ZnRu$_2$Sc$_3$N (Fd-3m) was studied in r2SCAN, where its ΔH$_f$ equals -0.81 eV atom⁻¹.
The (0001) surface of Zr11C10O2 (P-3m1) (slab: large) was studied in r2SCAN, where its r²SCAN ΔE$_{ads}$(F) equals 0.57 eV.
Within r2SCAN+rVV10, the (010) facet of HgAg$_2$GeSe$_3$S (Cm) is found to have a γ$_{surf}$ of 0.46 J/m².
Within r2SCAN+rVV10, NaTa(BO3)2 (R-3) is found to have a shear modulus of elasticity of 48 GPa and a modulus of elasticity of 119 GPa.
As at the Se position (As$_\text{Se}$) in SrGeOSe$_2$ (P2$_1$2$_1$2$_1$) was studied in r2SCAN+rVV10, against HSE06's band edges, where its acceptor level above the VBM equals 1.67 eV, its distance of the deepest charge transition level from the closer band edge equals 1.67 eV, its acceptor-related emission peak energy equals 1.28 eV and its classical energy barrier to non-radiative capture at the defect equals 0.91 eV.
Within r2SCAN+rVV10, GaLiO$_2$ (Pnma) is found to have a shear modulus of elasticity of 100 GPa and a modulus of elasticity of 249 GPa.
Within r2SCAN, Sn$_3$Ga$_{16}$Zn$_5$Sb$_{24}$ (P2) is found to have a ΔH$_f$ of -0.18 eV atom⁻¹.
CdAu2O4 (I41/a) was studied in G0W0 from r2SCAN, where its theoretical G0W0 band gap equals 2.88 eV.